* Li4Au3Sb (I4/mmm): r2SCAN DOS within ~0.2 eV of EF 0.151 states/eV per atom, arithmetic mean of the Voigt and Reuss shear moduli 25.68 GPa, VRH-averaged elastic modulus E 66.82 GPa, elastic constant C11 113.1 GPa, elastic constant C12 36.65 GPa, elastic constant C13 34.24 GPa
* Mo4Cu3 (Fmmm): HSE06 DOS within ~0.2 eV of EF 0.577 states/eV per atom